Simulation summary

TaSe2 in R-3m, no. 166, +1.12% shear strain between [1-100] and [11-20]; HSE06+D3(BJ); average DOS within approximately ±0.2 eV of the Fermi level 0.412 states/eV per atom; average band velocity magnitude at E_F 6.532 10⁵ m/s; energy difference ΔE with respect to the unstrained lattice 0.521 meV atom⁻¹; shear stress component 0.732 GPa
Ca3S2Se in P-3m1, no. 164, -3.6% biaxial strain in the (10-10) plane; HSE06; calculated band gap E_g 2.90 eV
ordered GaP0.6Sb0.4 in R3m, no. 160; r2SCAN; formation energy -0.32 eV/atom
AlGa6AsSb6 in Imm2, no. 44; HSE06; min. optical phonon freq. at Γ (imag. as negative) 41.57 cm-1